Calculations on magnesium orthosilicate [I-42d] with HSE06 yield a calculated energy gap of 6.33 eV. Measurements on Mg2SiO4 (forsterite, Pnma) find an optical gap of 7.5 eV (single crystal, onset of absorption, possibly excitonic, band gap may be higher, optical transmission).
With HSE06, we obtain for KTlPb2Br6 [R3] (in the unit cell of KTlSn2Br6) a calculated energy gap of 3.34 eV.